First-principles data

Sc4Pd2AgAu (space group R-3m) by DFT (r2SCAN) -> nearest-neighbour Sc–Pd distance 2.86 Å, nearest-neighbour Sc–Au distance 2.88 Å, nearest-neighbour Sc–Ag distance 2.91 Å
TiCoC (space group P-62m) by DFT (r2SCAN) -> nearest-neighbour Co–C distance 2.09 Å, nearest-neighbour Ti–C distance 2.31 Å
Ra2(NO3)(OH)3 (space group P-62m) by DFT (r2SCAN) -> nearest-neighbour H–O distance 0.97 Å, nearest-neighbour N–O distance 1.25 Å, nearest-neighbour Ra–O distance 2.87 Å
HfTiCAs (space group P-3m1) by DFT (r2SCAN) -> nearest-neighbour Ti–C distance 2.23 Å, nearest-neighbour Hf–C distance 2.30 Å, nearest-neighbour Ti–As distance 2.59 Å
MgTi2MnIr2Ga2 (space group P-4m2) by DFT (r2SCAN) -> nearest-neighbour Ti–Ir distance 2.65 Å, nearest-neighbour Ti–Mn distance 2.65 Å, nearest-neighbour Ir–Ga distance 2.66 Å, nearest-neighbour Mn–Ga distance 2.66 Å, nearest-neighbour Mg–Ga distance 2.69 Å
Zn4MnSe4S (space group Imm2) by DFT (r2SCAN) -> nearest-neighbour Zn–S distance 2.35 Å, nearest-neighbour Mn–S distance 2.41 Å, nearest-neighbour Zn–Se distance 2.45 Å
Ca2ZnGa3Al4 (space group P-4m2) by DFT (r2SCAN) -> nearest-neighbour Ga–Al distance 2.49 Å, nearest-neighbour Zn–Al distance 2.57 Å, nearest-neighbour Ca–Al distance 3.24 Å
SrCu2Sn (space group R-3m) by DFT (r2SCAN) -> nearest-neighbour Cu–Sn distance 2.61 Å, nearest-neighbour Sr–Cu distance 3.04 Å
ZrRhGe (space group P-62m) by DFT (r2SCAN) -> nearest-neighbour Rh–Ge distance 2.58 Å, nearest-neighbour Zr–Rh distance 2.77 Å
Sc2S3 (space group C2/c) by DFT (r2SCAN) -> nearest-neighbour Sc–S distance 2.53 Å
MnPdPt4As (space group P4/mmm) by DFT (r2SCAN) -> nearest-neighbour Pt–As distance 2.52 Å, nearest-neighbour Mn–Pt distance 2.78 Å, nearest-neighbour Pd–Pt distance 2.78 Å
Rb3NaPa3Se8 (space group R-3m) by r²SCAN+rVV10 -> nearest-neighbour Pa–Se distance 2.85 Å, nearest-neighbour Na–Se distance 3.02 Å, nearest-neighbour Rb–Se distance 3.40 Å